DFT results

According to r2SCAN+U, Ca2CuIrO6 (P-1) has a maximum spin moment within an atomic sphere of 1.09 μB. At the r2SCAN+rVV10 level, RbAgMnSe2 (Cmme) shows a maximum spin moment within an atomic sphere of 4.14 μB. According to r2SCAN, BaRuIrO6 (P312) has a maximum spin moment within an atomic sphere of 1.24 μB. According to r2SCAN+U, TlCr(SO4)2 (C2/m) has a maximum spin moment within an atomic sphere of 2.43 μB. According to r2SCAN, Hf3Zr3MnSb2 (P-62m) has a maximum spin moment within an atomic sphere of 2.82 μB. At the r2SCAN level, ordered Hf0.75Ti0.25Fe (P4/mmm) shows a maximum spin moment within an atomic sphere of 1.05 μB. According to r2SCAN, Co3RhIr12 (P4/mmm) has a maximum spin moment within an atomic sphere of 2.05 μB. According to r2SCAN+U, MgFeP4O12 (C2/c) has a maximum spin moment within an atomic sphere of 3.46 μB, a splitting between spin-up and spin-down bands averaged over the top 1 eV of filled states of 0.002 eV and an average spin splitting in the lowest 1 eV of unoccupied states of 0.012 eV. At the r2SCAN+rVV10 level, YZrBi (I4/mmm) shows a maximum spin moment within an atomic sphere of 0.34 μB. According to r2SCAN+U, Ag2PbPuCl8 (P-1) has a maximum spin moment within an atomic sphere of 4.03 μB. According to r2SCAN+U+rVV10, MgMn2I6 (C2/m) has a maximum spin moment within an atomic sphere of 4.63 μB. At the r2SCAN level, GdMgIn (P-62m) shows a maximum spin moment within an atomic sphere of 7.24 μB. According to r2SCAN+U+rVV10, NaTlMnCl4 (P21/m) has a maximum spin moment within an atomic sphere of 4.29 μB. According to r2SCAN, K2FeS2F (P-3m1) has a maximum spin moment within an atomic sphere of 3.81 μB. According to r2SCAN+U, La2CuZrO6 (P21/m) has a maximum spin moment within an atomic sphere of 0.63 μB, a splitting between spin-up and spin-down bands averaged over the top 1 eV of filled states of 0.013 eV, an average spin splitting in the lowest 1 eV of unoccupied states of 0.004 eV and an energy difference E_non-AM − EAM between the most stable non-altermagnetic and altermagnetic orders of -0.1 meV per magnetic atom. At the r2SCAN level, Lu6IrO12 (R-3) shows a maximum spin moment within an atomic sphere of 1.20 μB.